Calculated properties

formula  case  theory  remark  harmonic frequency [cm⁻¹]
α-cristobalite SiO<sub>2</sub>(101) surface with 4.9 single silanol groups per nm²  gain peak (mostly the O-H stretch of OH bonded to Hf and Si) in the infrared difference spectrum (after less before, reacting groups only, field normal to the surface, 20 cm-1 line width) of the step O-HfCl3* + MeNH2 → O-HfCl2(NHMe)* + HCl (earlier: HfCl4 binds at O-H and loses Cl as HCl), cell covering 1.6 square nanometres  r2SCAN+rVV10  such values missed their lab check in r2SCAN+rVV10; the product may have lower forms  3669